First-principles data

LDA gives hexagonal gallium indium oxide (GaInO$_{3}$) (#194) a formation energy from the elements of -2.03 eV/atom.